{"compound": "Cs2SnBr3I3", "space_group": "Fmm2", "method": "PET-OMat-S (machine-learned potential)", "E_f [eV atom⁻¹]": -1.23}
{"compound": "Al7GaS2Se3Te3", "space_group": "Pm, #6", "method": "r²SCAN+D3(BJ)", "E_f [eV atom⁻¹]": -0.68}
{"compound": "CaMn4Se8Zn", "space_group": "F-43m, #216", "method": "PBEsol", "remark": "not the ground state", "E_f [eV atom⁻¹]": -0.53}
{"compound": "Ga2SeTe", "space_group": "R3m, #160", "method": "revPBE+D3(BJ)", "E_f [eV atom⁻¹]": -0.40}
{"compound": "magnesium metasilicate (MgSiO3)", "space_group": "C2/m, #12", "method": "PBE+D3(BJ)", "remark": "doubtful: it includes the strain energy of another functional's geometry", "E_f [eV atom⁻¹]": -2.85, "measured": "MgSiO3 (enstatite, Pbca): formation enthalpy -1548.9 kJ/mol, or -3.2107 eV/atom (298 K)"}
{"compound": "BaCaReS6Sr", "space_group": "I-4, #82", "method": "r2SCAN", "remark": "doubtful: it includes the strain energy of another functional's geometry", "E_f [eV atom⁻¹]": -1.40}
{"compound": "indium monotelluride (InTe)", "space_group": "P-6m2, #187", "method": "PBE+D3(BJ)", "E_f [eV atom⁻¹]": -0.27, "measured": "InTe (I4/mcm): formation enthalpy -17.2 kcal/mol (298 K)"}
{"compound": "GeMgO2", "space_group": "P2_1/m, #11", "method": "PBE+D3(BJ)", "E_f [eV atom⁻¹]": -1.68}
{"compound": "AlGa2InP3Sb", "space_group": "Pm, #6", "method": "PBEsol", "E_f [eV atom⁻¹]": -0.25}
{"compound": "lithium aluminum telluride (LiAlTe2)", "space_group": "I-42d, #122", "method": "LDA", "remark": "doubtful: it includes the strain energy of another functional's geometry", "E_f [eV atom⁻¹]": -0.68}
{"compound": "GePbSSe", "space_group": "Pmn2_1, #31", "method": "LDA", "remark": "doubtful: it includes the strain energy of another functional's geometry", "E_f [eV atom⁻¹]": -0.40}
{"compound": "VSnS4", "space_group": "C2/m", "method": "r²SCAN+rVV10", "E_f [eV atom⁻¹]": -0.75}
{"compound": "Cl4MgZn", "space_group": "P2/m, #10", "method": "PET-MAD-S 1.6+D3(BJ) (machine-learned potential)", "E_f [eV atom⁻¹]": -1.81}
{"compound": "BiGe4InSb2Te10", "space_group": "Pm, #6", "method": "PBE", "E_f [eV atom⁻¹]": -0.09}
{"compound": "beta-gallium telluride", "method": "PET-OMAD-S (machine-learned potential)", "remark": "doubtful: it includes the strain energy of another functional's geometry", "E_f [eV atom⁻¹]": -0.31, "measured": "GaTe (C2/m): formation enthalpy -78.8 kJ/mol (298 K, calorimetry)"}
{"compound": "rock-salt tin selenide", "method": "LDA", "E_f [eV atom⁻¹]": -0.44, "measured": "SnSe (Pnma): formation enthalpy -92 kJ/mol (298 K)"}
{"compound": "Cd3Hg2S3Se2", "space_group": "R3m, #160", "method": "PBEsol", "remark": "doubtful: it includes the strain energy of another functional's geometry", "E_f [eV atom⁻¹]": -0.42}
{"compound": "Mo2S8TaW", "space_group": "P3m1, #156", "method": "optB88-vdW", "remark": "doubtful: it includes the strain energy of another functional's geometry", "E_f [eV atom⁻¹]": -1.09}
{"compound": "L10 NiPt", "space_group": "P4/mmm, #123", "method": "PBE", "E_f [eV atom⁻¹]": -0.10, "measured": "Pt0.5Ni0.5 (alloy, Fm-3m): formation enthalpy -9.264 kJ/mol, or -0.09601 eV/atom (298 K, solid solution, from solid Pt and Ni)"}
{"compound": "CdHg4STe4", "space_group": "Cm, #8", "method": "PET-MAD-S 1.6 (machine-learned potential)", "E_f [eV atom⁻¹]": -0.27}
{"compound": "MgS2", "space_group": "R-3m, #166", "method": "PBEsol", "E_f [eV atom⁻¹]": -0.89}
{"compound": "WTaC2", "space_group": "P-6", "method": "r2SCAN", "remark": "doubtful: it includes the strain energy of another functional's geometry", "E_f [eV atom⁻¹]": -0.05}
{"compound": "CsLiS", "space_group": "P6_3/mmc, #194", "method": "r2SCAN", "E_f [eV atom⁻¹]": -1.33}
{"compound": "CuAu2", "space_group": "C2/c", "method": "LDA", "remark": "doubtful: it includes the strain energy of another functional's geometry", "E_f [eV atom⁻¹]": 0.02}